{"compound": "LaFe", "space_group": "R-3m", "method": "r2SCAN+rVV10", "shear modulus [GPa]": 10.3, "Young's modulus [GPa]": 27.2, "universal anisotropy index": 2.4}
{"compound": "OsMg2BaH8", "space_group": "P42/mmc, no. 131", "method": "r²SCAN", "field gradient Vzz (Os) [×10²¹ V/m²]": -12.9, "field gradient's asymmetry (Os)": 0.00, "quadrupole coupling size (Os) [MHz]": 268, "highest NQR line (Os) [MHz]": 134}
{"compound": "IrRhMg2O8", "space_group": "Cmmm, no. 65", "system": "193Ir Mössbauer spectroscopy", "method": "r²SCAN", "quadrupole splitting (Ir) [mm/s]": 3.25, "field gradient Vzz (Ir) [×10²¹ V/m²]": 18.6, "field gradient's asymmetry (Ir)": 0.92}
{"compound": "NbVCu2Ge4", "space_group": "P4mm", "method": "r2SCAN + spin-orbit coupling", "orbital moments (spins along c, Nb) [μB]": 0.000, "orbital moments (spins along a, Nb) [μB]": 0.002}
{"compound": "La(H2PO2)3", "space_group": "P-1", "system": "at 300 K", "method": "r²SCAN", "heat capacity weighted anharmonic linewidth percent of frequency": 2.8}
{"compound": "PdCoTa", "space_group": "Cmcm, no. 63", "method": "r²SCAN", "slowest magnon speed [km/s]": 81}
{"compound": "PtTeCl", "space_group": "P42/mmc, no. 131", "method": "r2SCAN+rVV10", "daylight through a 10 nm film [%]": 48}
{"compound": "Cu2BaS2", "space_group": "I4/mmm, no. 139", "system": "holes", "method": "HSE06 + spin-orbit coupling", "highest power factor over relaxation time (300 K) [×10¹⁰ W/(m K² s)]": 24, "highest power factor over relaxation time (600 K) [×10¹⁰ W/(m K² s)]": 54, "highest power factor over relaxation time (900 K) [×10¹⁰ W/(m K² s)]": 76}
{"compound": "Ru4Al3B2", "space_group": "P4/mmm", "system": "holes", "method": "r2SCAN + spin-orbit coupling", "remark": "The undoped crystal's own electrons and holes change the coefficient by 10 μV/K or more up to 10²¹ per cm³ at 300 K, up to 10²¹ at 600 K and up to 10²¹ at 900 K, and the second set's often at heavier doping and lower temperature too. Those values hang on the overlap, and on giving electrons and holes the same relaxation time. r2SCAN can close a real gap. HSE06 gives these bands no gap", "Seebeck coefficient at 600 K (doping 1e+18 per cm³) [μV/K]": 4, "Seebeck coefficient at 600 K (doping 1e+19 per cm³) [μV/K]": 4, "Seebeck coefficient at 600 K (doping 1e+20 per cm³) [μV/K]": 4, "Seebeck coefficient at 600 K (doping 1e+21 per cm³) [μV/K]": 4}
{"compound": "CeScSi-type TiTbGe", "method": "GGA-PBEsol", "electron phonon coupling lambda (carriers by spin, minority)": 0.63, "transport electron phonon coupling (carriers by spin, minority)": 0.70}
{"compound": "Pt3Mn", "space_group": "I4/mmm, no. 139", "method": "r2SCAN + spin-orbit coupling", "magnetic anisotropy constant [MJ/m³]": 7.48, "magnetic anisotropy energy [meV per magnetic atom]": 2.8}
{"compound": "Al5PdIr4", "space_group": "P4/mmm, no. 123", "method": "r²SCAN", "width of hyperbolic range [eV]": 0.00}
{"compound": "CrMn2Pd9", "space_group": "P4/mmm", "method": "r2SCAN + spin-orbit coupling", "magnetic anisotropy constant [MJ/m³]": -0.097, "magnetic anisotropy energy [meV per magnetic atom]": -0.036}
{"compound": "10H-silicon carbide", "space_group": "P3m1, no. 156", "method": "r²SCAN", "refractive indices for light polarised (across c)": 2.562, "refractive indices for light polarised (along c)": 2.605, "experiment": "SiC (4H, P63mc): refractive index = 2.712 (along c); SiC (carborundum): refractive index = 2.65 (single crystal, at 589 nm, in the basal plane)"}
{"compound": "PdIr2O6", "space_group": "P321", "method": "r²SCAN", "net spin moment (with spin-orbit coupling) [μB per formula unit]": 0.37}
{"compound": "CrSrAsO6", "space_group": "P312, no. 149", "method": "r2SCAN+U", "rms displacement at 298 K (Sr, c) [Å]": 0.076, "rms displacement at 298 K (Sr, perpendicular to c) [Å]": 0.098, "rms displacement at 298 K (Cr, c) [Å]": 0.084, "rms displacement at 298 K (Cr, perpendicular to c) [Å]": 0.066, "rms displacement at 298 K (As, c) [Å]": 0.084, "rms displacement at 298 K (As, perpendicular to c) [Å]": 0.065}